Simulation summary

Compound & Symmetry & Case & Method & Remark & top zone-centre optical mode [cm⁻¹] \\
\hline
ScAg5F8 & C2/m & - & DFT (PBEsol) & without LO-TO splitting & 470 \\
Ga3Y6Mg2Si & I4mm & biaxially strained by -1.6% in the (001) plane & MACE-MPA-0 (machine-learned potential) & without LO-TO splitting & 216 \\